First-principles data

formula, symmetry, case, functional, remark, min. Al-Al distance at max. stress (neighbors defined at zero strain) [Å], max. Al-Al interatomic distance at max. stress (zero-strain neighbor list) [Å], minimum Al–Sc distance at maximum stress among atoms that are neighbors in the unstrained crystal [Å], maximum Al–Sc bond length at peak stress (bonds as defined in the unstrained crystal) [Å]
cubic Al3Sc (scandium trialuminide), "Pm-3m, no. 221", "L12 structure, P = 4 GPa held constant, [100] uniaxial tension, other stresses relaxed, stress and strain zeroed at the hydrostatic state", r2SCAN, past the first instability in r2SCAN, 2.74, 3.26, 2.74, 3.26